Calculated properties

According to HSE06 on r2SCAN+rVV10 geometries, In-doped wurtzite AlN with In on 25% of cation sites (no applied stress, one quasirandom Al36In12N48 supercell, single-domain homogeneous reversal by way of the h-BN-type structure) (remark: not checked against measurements) has an activation barrier for ferroelectric switching of 333.4 meV per formula unit.